Calculated properties

compound & space group & theory & formation energy [eV/atom] & observed \\
\hline
PtGaAlO5 & P2/m & r2SCAN meta-GGA & -1.90 & - \\
SnCo₁₀B₃ & Fm3̄m & r2SCAN meta-GGA & -0.04 & - \\
Fe2O3 & P-1 & r2SCAN+U & -1.67 & Fe2O3 (α, R-3c): formation enthalpy = -824.2 kJ/mol (298 K) \\
Ti₄In₂N₅ & R3̄m & r2SCAN meta-GGA & -1.40 & - \\
Al₄Cr₄V₃Nb & P3̄m1 & r2SCAN meta-GGA & -0.19 & - \\
hafnium molybdate (HfMo₂O₈) & C2/c & r2SCAN+rVV10 & -2.53 & - \\
SrRu2SiBi2 & P1 & r2SCAN meta-GGA & -0.49 & - \\
Ni₆MnGe & Fm3̄m & r2SCAN meta-GGA & -0.20 & - \\
FeOHBr & C2/m & r2SCAN+U+rVV10 & -1.14 & - \\
Ag₂BF₆ & Pm & r2SCANh & -2.08 & - \\
Mo₃Al₂LiO₈ & R3̄m & r2SCAN+U & -2.47 & - \\
Al₂Cu₃O₆ & C2/m & r2SCAN+U & -1.87 & - \\
AlMnF₇ & Pmmn & r2SCAN+U & -3.06 & - \\
CuGePSe & R3m & r2SCAN meta-GGA & -0.20 & - \\
SnMnO₄ & P2/c & r2SCAN+U+rVV10 & -1.88 & - \\
LiMnP & P4/nmm & r2SCAN meta-GGA & -0.77 & - \\
WSbO₅ & Cc & r2SCAN+rVV10 & -1.98 & - \\
W₄Sb₂Se₁₁ & P1 & r2SCAN+rVV10 & -0.47 & - \\
ZnSr₂SiS₅ & P2₁/c & r2SCAN+rVV10 & -1.62 & - \\
YW4B & P21/c & r2SCAN meta-GGA & -0.14 & - \\
GaSc₂O₄ & Immm & r2SCAN meta-GGA & -2.95 & - \\
RuHfCu₂S₅ & P2₁/c & r2SCAN+rVV10 & -0.84 & - \\
RuZnCu₂O₄ & C2/c & r2SCAN meta-GGA & -1.00 & - \\
Nb₂TiSrN₅ & Cmcm & r2SCAN meta-GGA & -1.35 & - \\
Sc4AlN5 & Pmn21 & r2SCAN meta-GGA & -2.02 & - \\
NaLiLu₂N₈O₂₄ & P1 & HSE06 hybrid DFT & -0.93 & - \\
SnInNb₂ & Cm & r2SCAN meta-GGA & -0.13 & - \\
Na4CdO3 & Imm2 & r2SCAN+rVV10 & -1.36 & - \\
Hf₃Sc₂Be₃O₁₂ & Ia3̄d & r2SCAN meta-GGA & -3.44 & - \\
Zr₂Lu₂O₇ & Amm2 & r2SCAN meta-GGA & -3.71 & - \\
CrNaP₂S₆ & Fdd2 & r2SCAN meta-GGA & -0.73 & - \\
GaBi₃Te₆ & P2₁/c & r2SCAN meta-GGA & -0.30 & - \\